Simulation summary

When Cu3TaTe4 (P-43m) (temperature: 300, bands: hse06, carriers: holes, doping: 19) is calculated with perturbation theory (r2SCAN), the clamped-ion permittivity ε$_{∞}$ used for AMSET transport calculations is 8.9. We ran perturbation theory (r2SCAN) on Ca$_{6}$Sn$_{2}$NH (Fm-3m) (temperature: 600, bands: hse06, carriers: holes, doping: 19) and found that its clamped-ion permittivity ε$_{∞}$ used for AMSET transport calculations is 12.8. We ran perturbation theory (r2SCAN) on Se$_{8}$S (P1) (temperature: 600, bands: hse06, carriers: holes, doping: 19) and found that its clamped-ion permittivity ε$_{∞}$ used for AMSET transport calculations is 7.5. We ran perturbation theory (r2SCAN) on GeSbTe (P3m1) (temperature: 300, bands: hse06, carriers: electrons, doping: 19) and found that its clamped-ion permittivity ε$_{∞}$ used for AMSET transport calculations is 42.2. We ran perturbation theory (r2SCAN) on ThZr$_{6}$Ni$_{7}$In$_{3}$PbBi$_{3}$ (R3) (temperature: 900, bands: hse06, carriers: electrons, doping: 19) and found that its clamped-ion permittivity ε$_{∞}$ used for AMSET transport calculations is 22.4. We ran perturbation theory (r2SCAN) on Ag$_{2}$AlBSe$_{4}$ (I-4) and found that its clamped-ion permittivity ε$_{∞}$ used for AMSET transport calculations is 7.0. We ran perturbation theory (r2SCAN) on LiMg2InSb4 (Pc) (temperature: 600, bands: hse06, carriers: holes, doping: 19) and found that its clamped-ion permittivity ε$_{∞}$ used for AMSET transport calculations is 14.4. We ran perturbation theory (r2SCAN) on gallium orthoarsenate (I4$_{1}$md) (temperature: 300, bands: hse06, carriers: electrons, doping: 19) and found that its clamped-ion permittivity ε$_{∞}$ used for AMSET transport calculations is 4.4. When Cu$_{6}$HfTaTe$_{7}$I (Cm) is calculated with perturbation theory (r2SCAN), the clamped-ion permittivity ε$_{∞}$ used for AMSET transport calculations is 8.2. We ran perturbation theory (r2SCAN) on Zn$_{2}$AuAlTe$_{4}$ (I-42m) (temperature: 600, bands: hse06, carriers: holes, doping: 19) and found that its clamped-ion permittivity ε$_{∞}$ used for AMSET transport calculations is 9.0. When mercuric sulfide (Pnma) (temperature: 900, bands: hse06, carriers: electrons, doping: 19) is calculated with perturbation theory (r2SCAN), the clamped-ion permittivity ε$_{∞}$ used for AMSET transport calculations is 7.0. When HgAl$_{2}$GeSb$_{4}$ (I-42m) (temperature: 600, bands: hse06, carriers: electrons, doping: 19) is calculated with perturbation theory (r2SCAN), the clamped-ion permittivity ε$_{∞}$ used for AMSET transport calculations is 16.4. We ran perturbation theory (r2SCAN) on ZrPtSn (F-43m) (temperature: 900, bands: hse06, carriers: holes, doping: 19) and found that its clamped-ion permittivity ε$_{∞}$ used for AMSET transport calculations is 15.6. When MgTe (P63/mmc) (temperature: 900, bands: hse06, carriers: electrons, doping: 19) is calculated with perturbation theory (r2SCAN), the clamped-ion permittivity ε$_{∞}$ used for AMSET transport calculations is 7.7. We ran perturbation theory (r2SCAN) on Na$_{2}$InAlSn$_{4}$ (P2$_{1}$) (temperature: 900, bands: hse06, carriers: electrons, doping: 19) and found that its clamped-ion permittivity ε$_{∞}$ used for AMSET transport calculations is 19.5. We ran perturbation theory (r2SCAN) on Ba$_{2}$YAg$_{5}$S$_{6}$ (C2/m) and found that its clamped-ion permittivity ε$_{∞}$ used for AMSET transport calculations is 6.4.